{"compound": "H/Si(110) at a coverage of one H on every top-layer Si atom", "system": "etch step (*Si)(*SiH)2Si• + Cl2(g) → (*Si)(*SiH)2SiCl + Cl(g) (the dangling bond taking Cl from Cl2), A_cell = 1.25 nm²", "method": "r²SCAN+rVV10", "remark": "without the halogen atom's spin-orbit coupling", "zero-point correction to the adsorption energy before reaction [eV]": 0.01}
{"compound": "a-Si2N2O with coverages of 1.7 nm⁻² for NH2, 3.4 nm⁻² for OH and 3.4 nm⁻² for NH", "system": "etch step (*NH)2(*O)Si(OH) + HCl(g) → (*NH)2SiCl(OH) + *OH (HCl breaking the Si-O back bond), Si site with initial bond lengths Si-O 1.62, 1.66 Å and Si-N 1.70, 1.73 Å, breaking the 1.66 Å bond, 1.18 nm² cell", "method": "r²SCAN+rVV10", "remark": "a proton is already shared or passed in the adsorbed state; one patch of a glass that a learned potential made; one site of one small amorphous model; the surface is metastable, as it has a lower form", "zero-point correction to the adsorption energy before reaction [eV]": 0.12}
{"compound": "Ge(001)-(2×1) with all other surface sites capped by H", "system": "reaction In(CH3)3(g) → In(CH3)2* + CH3* (dissociative adsorption) at the two atoms of one dimer (bare Ge and bare Ge), in-plane supercell area 2.56 nm²", "method": "r²SCAN+rVV10", "zero-point correction to the adsorption energy before reaction [eV]": 0.03, "zero-point correction to the reaction energy (from the separated reactants to the product) [eV]": 0.08}